Computed values

substitutional N at the O site with added H near the interface between amorphous Al2O3 and bixbyite In2O3(001), 7.2 Å deep in bixbyite-phase In2O3, relative to interface 1 by HSE06 (remark: one site in one model; not checked against measurements) → binding energy Eb referenced to an isolated H atom, positive for a bound state, with the defect charge unchanged at 0 4.30 eV, H binding energy relative to the gas-phase atom (positive when bound, EF midway between the VBM and CBM of bixbyite In2O3) 3.73 eV, H binding energy relative to the gas-phase atom (positive when bound, electron chemical potential at the CBM of bixbyite In2O3) 3.58 eV